Calculated properties

At the vdW-DF2 level, orthorhombic Ni2Pd [Immm] shows a near-Fermi-level density of states (DOS, window half-width ≈ 0.2 eV) of 1.804 states/eV per atom, a mean carrier speed at the Fermi energy of 2.018 10⁵ m/s, a spin polarisation of the electronic states near the Fermi level of -83.68 % and a maximum atom-resolved spin moment of 0.750 μB.

At the r2SCAN level, trigonal Al3Cu2 [P-3m1] shows a near-Fermi-level density of states (DOS, window half-width ≈ 0.2 eV) of 0.215 states/eV per atom and a melting temperature Tm of 846.8 K.

According to revPBE, LiAg2 [Fd-3m] has a near-Fermi-level density of states (DOS, window half-width ≈ 0.2 eV) of 0.324 states/eV per atom.

According to PBEsol, trigonal As2BaPt2Sr [P-3m1] has a near-Fermi-level density of states (DOS, window half-width ≈ 0.2 eV) of 0.655 states/eV per atom.

According to PW91, orthorhombic O4Sn3Zn [Cmmm] has a near-Fermi-level density of states (DOS, window half-width ≈ 0.2 eV) of 0.259 states/eV per atom.

At the r2SCAN level, TiMoN2 [P-6m2] shows a near-Fermi-level density of states (DOS, window half-width ≈ 0.2 eV) of 0.481 states/eV per atom.

According to WC, monoclinic ordered Ta0.75Nb0.25C [C2/m] (biaxially strained by +1% in the (001) plane) has a near-Fermi-level density of states (DOS, window half-width ≈ 0.2 eV) of 0.348 states/eV per atom.

At the PBEsol level, orthorhombic PdSi2Ti [Pmn2_1] (+3% axial strain in the [100] direction) shows a near-Fermi-level density of states (DOS, window half-width ≈ 0.2 eV) of 0.456 states/eV per atom.

According to PBE, orthorhombic MoNb [Cmmm] (shear strain of +1.5% between the [010] and [100] directions) has a near-Fermi-level density of states (DOS, window half-width ≈ 0.2 eV) of 0.639 states/eV per atom, a mean carrier speed at the Fermi energy of 7.490 10⁵ m/s, an E_strained − E_unstrained of 0.605 meV per atom and a shear stress τ of 0.753 GPa.

At the LDA level, tetragonal AlNi3Zn2 [P4/mmm] shows a near-Fermi-level density of states (DOS, window half-width ≈ 0.2 eV) of 0.496 states/eV per atom.

At the PBEsol level, a sheet of MoReS2Se2 (+4.5% uniaxial strain in its plane, at right angles to a shortest lattice vector, other dimensions held) shows a near-Fermi-level density of states (DOS, window half-width ≈ 0.2 eV) of 0.519 states/eV per atom, an E_strained − E_unstrained of 15.20 meV per atom and a 2D uniaxial stress σ (positive in tension) of 3.618 N/m.

At the LDA level, trigonal CGe2Sn [P3m1] shows a near-Fermi-level density of states (DOS, window half-width ≈ 0.2 eV) of 0.434 states/eV per atom and a mean carrier speed at the Fermi energy of 7.381 10⁵ m/s.